Q: What does HSE06 on r2SCAN geometries give for an ordered alloy with Sb on 1 of 16 Si sites in Si (Fd-3m) (neutral Si15Sb cell of symmetry F-43m, in shear on (111) along [11-2], other stresses relaxed) (remark: not checked against measurements; another distortion may set in much earlier; earlier instabilities weren't tested)?
A: The theoretical strength in shear τth (estimated at the strain of the r²SCAN stress peak) is 8.02 GPa.

Task: estimate the RPBE result for an ordered alloy formed by replacing 1 out of every 16 C atoms with N in C (Fd-3m) (charge-neutral C15N cell with R3m symmetry, sheared on the (111) plane in the [11-2] direction, remaining stresses relaxed to zero) (remark: not checked against measurements; may be of another magnetic state; the cell distorts with no load, and only one orientation of that was followed; earlier instabilities weren't tested; the crystal gives way abruptly).
Answer: τ_ideal (true shear stress, first peak) 29.5 GPa and engineering shear strain γm corresponding to the stress maximum 8.8 %

Task: estimate the RPBE result for LiNbO3 (R3c) (LiNbO3-type, (01-12)[01-1-1] shear, other stress components relaxed) (remark: the same calculation in r2SCAN missed its lab check; the functionals may not fail in the same way).
Answer: τ_ideal (true shear stress, first peak) 4.64 GPa

Q: What does RPBE give for GaN (P6_3mc) (B4 structure, fully relaxed (pure) shear in the (10-11)[-12-10] system) (remark: the same calculation in r2SCAN missed its lab check)?
A: The τ_ideal (true shear stress, first peak) is 21.3 GPa.

Q: What does HSE06 on r2SCAN geometries give for AlN (P63mc) (wurtzite structure, under a constant hydrostatic pressure of 8 GPa, in shear on (0001) along [1-100], other stresses relaxed, stress and strain counted from the hydrostatic state) (remark: not checked against measurements)?
A: The theoretical strength in shear τth (estimated at the strain of the r²SCAN stress peak) is 20.3 GPa.

Q: What does r2SCAN give for Ni (Fm-3m) (shear plane (111), shear direction [11-2], remaining stresses zero) (remark: the same calculation in PBEsol missed its lab check)?
A: The τ_ideal (true shear stress, first peak) is 6.36 GPa.

Task: estimate the RPBE result for an ordered alloy formed by replacing 1 out of every 8 Ga atoms with B in GaAs (F-43m) (charge-neutral Ga7BAs8 cell with F-43m symmetry, sheared on the (111) plane in the [11-2] direction, remaining stresses relaxed to zero) (remark: not checked against measurements; earlier instabilities weren't tested).
Answer: τ_ideal (true shear stress, first peak) 5.32 GPa, engineering shear strain γm corresponding to the stress maximum 28 % and relative change in theoretical shear strength compared with the undoped material 0.3 %

Q: What does RPBE give for Ge (Fd-3m) (shear plane (001), shear direction [110], remaining stresses zero) (remark: the same calculation in r2SCAN missed its lab check)?
A: The τ_ideal (true shear stress, first peak) is 8.80 GPa.